First-principles data

crystal	symmetry	case	functional	remark	result
C4H6O2	P21/c	3 GPa	r2SCAN+D4	-	harmonic average of the effective mass of holes over crystal directions 3.358 m_e
Nb2Sr2O7	Cmc21	under uniaxial strain of -0.8% in the [001] direction	PBEsol	doubtful	harmonic average of the effective mass of holes over crystal directions 1.849 m_e
ZnSn3O4	Amm2	-	LDA	-	harmonic average of the effective mass of holes over crystal directions 0.676 m_e
BiLaRb2Se4	P2/m	1 GPa	PBEsol	-	harmonic average of the effective mass of holes over crystal directions 0.588 m_e; G_VRH 20.59 GPa; VRH-averaged elastic modulus E 52.69 GPa; ν (Hill average) 0.279; vL (polycrystal) 3.489 km s⁻¹
NaO2Cl	C2/c	-	v2-sregTM	doubtful	harmonic average of the effective mass of holes over crystal directions 4.281 m_e
Bi2NiRuTi2	I-42d	(001) in-plane biaxial strain of +0.8%	r2SCAN	-	harmonic average of the effective mass of holes over crystal directions 0.645 m_e; strain energy Es 1.683 meV/atom; avg. in-plane stress (+ = tension) 1.728 GPa
Ag4TeO4S	P213	-	PBEsol	-	harmonic average of the effective mass of holes over crystal directions 3.714 m_e
ordered Ga0.5Al0.5P0.5As0.5	P3m1	(0001) in-plane biaxial strain of -1.5%	WC	-	harmonic average of the effective mass of holes over crystal directions 0.202 m_e; strain energy Es 5.378 meV/atom; avg. in-plane stress (+ = tension) -2.766 GPa
ordered Ga0.4In0.6N	C2/m	-	r2SCAN	-	harmonic average of the effective mass of holes over crystal directions 0.582 m_e
KMg3CdP3	Pmm2	-	HSE06	doubtful	harmonic average of the effective mass of holes over crystal directions 0.592 m_e
ZrGeO4	Cmmm	-	PBEsol	-	harmonic average of the effective mass of holes over crystal directions 1.691 m_e; G_VRH 107.0 GPa; VRH-averaged elastic modulus E 275.9 GPa; ν (Hill average) 0.289; vL (polycrystal) 7.976 km s⁻¹
MgAg2HfSe4	I-4	-	AM05	-	harmonic average of the effective mass of holes over crystal directions 1.076 m_e